DFT results

Compound, Symmetry, System, Theory, Remark, Result
homogeneous gas reaction in which SnCl2 and GeH4 swap ligands to yield SnHCl and GeH3Cl, -, -, transition-state theory with Eckart tunneling on PBE0-D3(BJ)//ωB97X-D3(BJ), not checked against measurements, log10 of the high-pressure-limit rate constant (cm³ molecule⁻¹ s⁻¹) at 100 °C -25.5; log10 of the high-pressure-limit rate constant (cm³ molecule⁻¹ s⁻¹) at 200 °C -22.9; log10 of the high-pressure-limit rate constant (cm³ molecule⁻¹ s⁻¹) at 300 °C -21.2; log10 of the high-pressure-limit rate constant (cm³ molecule⁻¹ s⁻¹) at 400 °C -19.9
the reaction SiF4* → SiF3* + F* on Si-terminated HfSi(210) (axes b < c < a), -, -, RPBE//rev-vdW-DF2, not checked against measurements, "energy change of the surface reaction, each species adsorbed on its own -0.75 eV"
amorphous In-Zn-O with In:Zn = 2:1, -, "O atom (bonded to 3 In; 2.95 Å from the defect) at an O vacancy with one H 3.3 Å away (charge -1; as H on metal; the missing O was bonded to 3 In and 1 Zn; the metals nearest to the vacant site are In at 1.8 Å, In at 1.9 Å, In at 2.0 Å, In at 3.4 Å and In at 3.5 Å)", DFT (r2SCAN), "not checked against measurements; a learned potential made the glass; metals trap two of the electrons, and in HSE06 such forms are almost never as stable as charge +1; without the cell's charged background, about 0.2 eV higher per unit of positive charge; with the core hole its sign may differ", "ΔE_B(O 1s, initial state) with respect to the pristine-film O average -0.40 eV; defect-induced initial-state shift in the O 1s binding energy of the same atom 0.33 eV"
wurtzite-phase Al0.67Sc0.33N (0001) layer between two grounded Rh-terminated RhAl (001) contacts, -, "8 cation planes thick, ordered alloy with zigzag chains of the rarer cation, CsCl-type RhAl strained to fit the film, abrupt single-domain model, polarized from bottom to top, with one N moved from the film's outermost layer into the electrode at the bottom interface, one per 83 Å², neutral cell, planes counted from the interface that the polarization points away from", r2SCAN+rVV10, not checked against measurements; the electrode is strained by up to 5.3%, polar cation–anion off-centring along the film normal in cation layer 1 0.37 Å; polar cation–anion off-centring along the film normal in cation layer 2 0.47 Å; polar cation–anion off-centring along the film normal in cation layer 3 0.47 Å; polar cation–anion off-centring along the film normal in cation layer 4 0.47 Å; polar cation–anion off-centring along the film normal in cation layer 5 0.47 Å; polar cation–anion off-centring along the film normal in cation layer 6 0.47 Å
α-cristobalite SiO2(101) with 4.9 single silanols per nm², -, "etch step (*O)SiF3 + HF(g) + H2O(g) → *OH + H2O(g) + SiF4(g) (HF breaking the last Si-O back bond, with H2O as the proton's relay), 1.63 nm² cell", r2SCAN+rVV10, -, ΔZPE for co-adsorption of both molecules prior to reaction 0.19 eV; ΔZPE of reaction (isolated reactants to isolated products) 0.06 eV
bare Ir(111), -, "ordered monolayer of the phosphonic acid C2H7O3P (R-PO(OH)2 → RPO3H* + ½ H2, R = ethyl), 5.24 molecules per nm², 1 per cell", optB88-vdW on rev-vdW-DF2 geometries, not checked against measurements; noisy by about 0.05 eV, Φ_bare 5.77 eV
one hydrogen atom incorporated in delta-phase Ni2Si at the silicon lattice site 3.5 Å below the (100) surface terminated by nickel, -, "b < a < c setting, H off-centre in the vacancy, vacancy formation included", rev-vdW-DF2, -, h_H above the clean-surface top atomic plane -3.33 Å; off-site relaxation distance of hydrogen 1.00 Å; nearest H–Ni separation 1.73 Å; atoms-in-molecules (AIM) charge of hydrogen -0.18 e; maximum host-atom displacement Δr_max 0.56 Å
zinc-blende ZnSe, F-43m, "Cl on Se's site next to N on Se's site, charge 0, Cs symmetry, local vibrational mode: the 3rd highest of 4, mainly a stretch of Zn-N", DFT (r2SCAN), -, harmonic ¹⁴N → ¹⁵N isotope shift for the defect N atom -15.8 cm-1
C6H6* → CHCHCHCHCHCH* on Rh(100), -, -, rev-vdW-DF2, -, "length of the breaking C-C bond at the TS 2.13 Å; abs(ν_imag) at the TS, rigid slab 367 cm-1; total net Bader charge of the adsorbed species in the TS geometry -0.35 e; change in forward activation energy on including zero-point energy -0.09 eV"
a shorted capacitor of polar (Pca21) HfO2 (001) between Ti-ended TiN(111) electrodes, -, "8 cation planes thick, rock-salt TiN strained to fit the film, abrupt single-domain model, polarization counted from cubic fluorite, with 1/2 O added and 1/2 H added for each outermost cation at its top interface", LDA on r2SCAN+rVV10 geometries, not checked against measurements, ferroelectric modulation of the two-interface mean electron barrier (P↑ minus P↓) -0.04 eV; energy per unit area for upward polarization relative to downward -0.37 J/m^2
hexagonal La2O3, P-3m1, "substitutional Ni on the La site, charge +1, spin 2, about Cs symmetry, nucleus: O with 1 Ni at 1.93 Å and 3 La at 2.35 Å, 1.93 Å from the atom with the most spin", r2SCAN on HSE06 geometries, "a lower, rearranged state exists", electric quadrupole interaction constant eQV_zz/h of O-17 -4.10 MHz; integrated spin magnetization in the atom's Voronoi volume 0.182 electrons
cubic BP, -, substitutional Rh on the B site, r2SCAN with HSE06 band edges, not converged with the cell's size, "E_ZPL (hole capture, initial charge 0) 0.98 eV; relaxation energy for hole capture in charge state 0 0.32 eV; avg. phonon energy (h⁺ capture at q = 0) 38 meV; lower-bound estimate of the Huang–Rhys parameter S for hole trapping in charge state 0 8.3; classical barrier height E_b for nonradiative h⁺ capture at q = 0 0.34 eV; full width at half maximum of the emission band at 300 K for hole capture at charge 0 0.33 eV"